Computed values

r2SCAN+rVV10 run on Si(111):H (1 H per top Si), etch step (*Si)Si(OH)3 + H2O(g) + H2O(g) → *SiH + H2O(g) + Si(OH)4(g) (H2O breaking the last Si-Si back bond, with a second H2O as the proton's relay; once the site has reacted with 2 H2O), 1.15 nm² cell (remark: not checked against measurements; may include the relief of strain in an etched pit) finished: relative energy of the separated products (separated reactants = 0) = -1.39 eV, reaction energy ΔE_r (free reactants to adsorbed products, desorption excluded) = -2.26 eV, energy change on desorption of both gaseous product molecules = 0.87 eV
rev-vdW-DF2 run on H-transfer step from adsorbed CCHOH to the Ru(0001) surface, CCHOH* → CCHO* + H* (remark: not checked against measurements) finished: Δ_rE for separately adsorbed species = -0.17 eV
RPBE//rev-vdW-DF2 run on reaction Co(iPr-amd)* → Co* + iPr-amd* on Co/Si-terminated CoSi2(110), iPr-amd: N,N'-diisopropylacetamidinate (remark: this method puts whole depositions too far uphill) finished: Δ_rE for separately adsorbed species = -0.44 eV
RPBE//rev-vdW-DF2 run on *SiIOCH(CH₂N(CH₃)₂)(CH₃) → *SiOCH(CH₂N(CH₃)₂)(CH₃) + *I on NiSi(111) (Ni/Si-term.) (remark: not checked against measurements) finished: Δ_rE for separately adsorbed species = -1.15 eV
r2SCAN+rVV10//rev-vdW-DF2 run on surface reaction Ta(CH₃O)₂(NH₃)* → Ta(CH₃O)(NH₃)* + CH₃O* on the N termination of ε-phase TaN(101̄1) (remark: this method puts whole depositions too far uphill) finished: Δ_rE for separately adsorbed species = -0.19 eV
ωB97M-V//r2SCAN+rVV10 run on amorphous Si₂N₂O with surface coverages of 1.7 nm⁻² for NH₂, 3.4 nm⁻² for OH and 3.4 nm⁻² for NH, reaction O-H* + Ge2H6 → O-GeH2(GeH3)* + H2, 1.18 nm² cell (remark: not checked against measurements; its edge-sharing tetrahedra may be unusually reactive; one patch of a glass that a learned potential made; the slab has a lower form) finished: reaction energy to the adsorbed products, relative to the separated reactants = -0.33 eV, overall energy change of reaction from isolated reactants to isolated products = -0.27 eV, ΔE_rxn (separated reactants → separated products, surface annealed) = -0.38 eV, by-product desorption energy = 0.06 eV
ωB97M-V//r2SCAN+rVV10 run on amorphous Ta₂O₅ surface with an OH density of 4.7 nm⁻², reaction O-H* + Ru(EtCp)2 → O-Ru(EtCp)* + EtCpH (Ru(EtCp)2 = bis(ethylcyclopentadienyl)ruthenium) at a full inhibitor layer of butanethiol (bound by BuSH + OH* → C4H9S* + H2O; 3.1 per nm²), 1.27 nm² cell (remark: not checked against measurements; one patch of a glass that a learned potential made; the separated products may be too high; the slab has a lower form) finished: overall energy change of reaction from isolated reactants to isolated products = 1.09 eV
HSE06-D3(BJ)//r2SCAN+rVV10 run on amorphous HfO₂ surface with an OH density of 6.7 nm⁻², reaction Hf(NMe2)4 → HfC8H24N4(H)* (in which the surface's O-H bond parts, with what it took from the surface in brackets; Hf(NMe2)4 = tetrakis(dimethylamido)hafnium) at a full inhibitor layer of butylamine (bound by BuNH2 + OH* → C4H10N* + H2O; 4.2 per nm²), less one molecule per cell,, 1.19 nm² cell (remark: not checked against measurements; one patch of a glass that a learned potential made) finished: reaction energy to the adsorbed products, relative to the separated reactants = -0.93 eV
optB88-vdW//rev-vdW-DF2 run on Cl-transfer step from adsorbed SiHCl₂ to the Mo(110) surface, SiHCl₂* → SiHCl* + Cl* (remark: not checked against measurements) finished: Δ_rE for separately adsorbed species = -1.04 eV
rev-vdW-DF2 run on Br-transfer step from adsorbed WBr₅ to the W(110) surface, WBr₅* → WBr₄* + Br* (remark: this method puts whole depositions too far uphill) finished: Δ_rE for separately adsorbed species = -1.13 eV
rev-vdW-DF2 run on surface step CHCHCHCHCO* + O* → CCHCHCHCO* + OH* on the (111) face of rhodium (remark: not checked against measurements) finished: Δ_rE for separately adsorbed species = 0.30 eV
rev-vdW-DF2 run on the reaction NO* → N* + O* on Si-terminated TaSi2(10-12) (remark: not checked against measurements; the surface itself rearranges) finished: Δ_rE for separately adsorbed species = -3.31 eV
r2SCAN+rVV10 run on (110) surface of RuAl with 4.0 terrace F per nm², etch step *AlF2 + *F → AlF3(g) (the Al is an adatom, and takes F from the terrace), 1.00 nm² cell (remark: not checked against measurements; its electronic state is in doubt; r2SCAN+rVV10's magnetism here may be an artefact) finished: reaction energy to the adsorbed product in its lowest form found = -0.17 eV, energy to desorb the gaseous product from its lowest-energy adsorbed form found = 1.87 eV
rev-vdW-DF2 run on surface dissociation step CH₃CH₂CH₂CH₂* + * → CH₃CH₂CH₂CH* + H* on Al/Ni-terminated NiAl(110) (remark: not checked against measurements) finished: Δ_rE for separately adsorbed species = 0.29 eV
optB88-vdW//rev-vdW-DF2 run on H elimination from cyclo[C(CH₃)(SiH₃)CHCHCHCH]* to give cyclo[C(CH₃)(SiH₂)CHCHCHCH]* + H* on the Si-terminated (011) face of PtSi (b < a < c) (remark: not checked against measurements) finished: Δ_rE for separately adsorbed species = -1.17 eV
r2SCAN+rVV10 run on hydroxylated monoclinic ZrO₂ (1̄11) surface with a bridging OH density of 4.5 nm⁻², reaction O-H* + HfCl4 → O-HfCl3* + HCl at a full inhibitor layer of (dimethylamino)trimethylsilane (bound by SiMe3(NMe2) + H* → SiC3H9* + C2H7N; 3.0 per nm²), 1.33 nm² cell (remark: not checked against measurements; the separated products may be too high) finished: overall energy change of reaction from isolated reactants to isolated products = 1.97 eV
rev-vdW-DF2//r2SCAN+rVV10 run on bare (111) face of copper, reaction HfCl4 → HfCl3* + Cl* at a full inhibitor layer of acetic acid (bound by AcOH → C2H3O2* + ½ H2; 6.7 per nm²), 1.48 nm² cell (remark: not checked against measurements; the inhibitors move aside, over an unknown barrier) finished: reaction energy to the adsorbed products, relative to the separated reactants = -1.65 eV
optB88-vdW//rev-vdW-DF2 run on surface dissociation step CH₂CCHCCH* + * → CH₂CCHCC* + H* on Al/Rh-terminated RhAl(110) (remark: not checked against measurements) finished: Δ_rE for separately adsorbed species = 0.49 eV
rev-vdW-DF2 run on the reaction CH2NC* → CH2* + CN* on Ni-terminated δ-Ni2Si(100) (axes b < a < c) (remark: not checked against measurements) finished: Δ_rE for separately adsorbed species = -0.30 eV
RPBE//rev-vdW-DF2 run on surface decomposition of NiI₂* to NiI* + I* on the Si termination of NiSi₂(111) (remark: this method puts whole depositions too far uphill) finished: Δ_rE for separately adsorbed species = -0.50 eV
r2SCAN+rVV10//rev-vdW-DF2 run on the reaction IrO(EtCp)* → Ir(EtCp)* + O* on Ir(211) (remark: this method puts whole depositions too far uphill) finished: Δ_rE for separately adsorbed species = -0.98 eV
r2SCAN+rVV10 run on dried a-SiO₂ with strained, exposed Si sites and 1.4 free OH/nm², reaction SiCl4 → SiCl3* + Cl*, 1.45 nm² cell (remark: not checked against measurements; one patch of a glass that a learned potential made; the slab has a lower form) finished: reaction energy to the adsorbed products, relative to the separated reactants = -3.35 eV
r2SCAN+rVV10//rev-vdW-DF2 run on surface dissociation step CCHCHCHC* + * → CCHCHCC* + H* on Al/Sc-terminated Al₃Sc(111) (remark: not checked against measurements) finished: Δ_rE for separately adsorbed species = 0.37 eV
r2SCAN+rVV10//rev-vdW-DF2 run on reaction cyclo[CCCHCHCHCH]* → CHCHCHCCCH* on Si-terminated hexagonal MoSi2(10-11) (remark: not checked against measurements) finished: Δ_rE for separately adsorbed species = 0.76 eV
RPBE//rev-vdW-DF2 run on H-transfer step from adsorbed AlHCl₂ to the Ni(111) surface, AlHCl₂* → AlCl₂* + H* (remark: this method puts whole depositions too far uphill) finished: Δ_rE for separately adsorbed species = -0.99 eV
rev-vdW-DF2//r2SCAN+rVV10 run on bare C54-TiSi2(001), reaction HfCpCl3 → Hf(C5H5)Cl2* + Cl* (HfCpCl3 = trichloro(cyclopentadienyl)hafnium), 1.57 nm² cell (remark: not checked against measurements; other bonds change too; the slab has a lower form) finished: reaction energy to the adsorbed products, relative to the separated reactants = -3.14 eV
r2SCAN+rVV10 run on amorphous Si₃N₄ with 4.3×10¹⁴ cm⁻² NH₂ and 4.3×10¹⁴ cm⁻² NH, reaction PH3 → PH2* + H* (with the H going to the surface's N, opening one of the surface's Si-N bonds), 1.16 nm² cell (remark: not checked against measurements; its edge-sharing tetrahedra may be unusually reactive; one patch of a glass that a learned potential made; the slab has a lower form) finished: reaction energy from the separated reactants to the adsorbed products, with the surface annealed = -0.02 eV
optB88-vdW//rev-vdW-DF2 run on the reaction CH3CH(CH2)NC(CH3)O* → CH3CH(CH)NC(CH3)O* + H* on Co(0001) (remark: not checked against measurements) finished: Δ_rE for separately adsorbed species = -0.07 eV
rev-vdW-DF2 run on MoO₂(NH₃)(ad) → MoO(NH₂)(OH)(ad) step on the Mo/N termination of β-Mo₂N(001) (remark: this method puts whole depositions too far uphill) finished: Δ_rE for separately adsorbed species = 0.25 eV
rev-vdW-DF2//r2SCAN+rVV10 run on amorphous Al₂O₃ surface with an OH density of 7.2 nm⁻², reaction RuCpEt(CO)2 → Ru(C5H5)Et(CO)* + CO (RuCpEt(CO)2 = dicarbonyl(cyclopentadienyl)(ethyl)ruthenium), 1.11 nm² cell (remark: not checked against measurements; one patch of a glass that a learned potential made; the slab has a lower form) finished: reaction energy to the adsorbed products, relative to the separated reactants = 0.68 eV, overall energy change of reaction from isolated reactants to isolated products = 0.96 eV, ΔE_rxn (separated reactants → separated products, surface annealed) = 0.90 eV, by-product desorption energy = 0.28 eV
HSE06-D3(BJ)//r2SCAN+rVV10 with a ωB97M-V cluster correction run on otherwise H-saturated Si(110), reaction CH3* + H* → CH4(g) (recombinative desorption) at two bonded surface atoms (Ge-CH3 and Ge-H), 1.25 nm² cell (remark: not checked against measurements) finished: ΔE to the non-interacting products (reaction energy) = 1.17 eV, pre-desorption reaction energy (to adsorbed products) = 0.98 eV, product desorption energy = 0.20 eV
RPBE//r2SCAN+rVV10 run on clean β-Ga₂O₃(010), ligand transfer O* + NbF5 → O-NbF4* + F*, which hands F to a top Ga atom (originally bonded to 3 O), 1.37 nm² cell (remark: not checked against measurements; other bonds change too; the surface is metastable, as it has a lower form) finished: lowest reaction energy found among the sites, separated reactants to product = -3.01 eV